First-principles data

Within DD-RSH-CAM, as a correction to r²SCAN+rVV10, the (0001) surface plane of CsLuO2 in #194 is found to have an ionisation energy by DD-RSH-CAM of 3.09 eV and an electron affinity by DD-RSH-CAM of -2.26 eV.

The (121) surface plane of K4Ba8SbAs3O4 in #6 was studied in DD-RSH-CAM, as a correction to r²SCAN+rVV10, where its ionisation energy by DD-RSH-CAM equals 2.10 eV and its electron affinity by DD-RSH-CAM equals 0.72 eV.

Within DD-RSH-CAM, as a correction to r²SCAN+rVV10, the (001) surface of CaMoS4 in C2/m is found to have an ionisation energy by DD-RSH-CAM of 7.39 eV and an electron affinity by DD-RSH-CAM of 4.92 eV.